First-principles data

Crystal & Space group & Case & Method & Remark & Workfunction [eV] \\
\hline
Mg$_{8}$Au$_{3}$Bi$_{2}$ & No. 65 & (0 1 0)-oriented surface, film thickness 14.6 Å & WC & - & 4.12 \\
FeNi$_{6}$ & No. 148 & (10$\bar{1}$1)-oriented surface, film thickness 12.3 Å & HISS & doubtful & 4.15 \\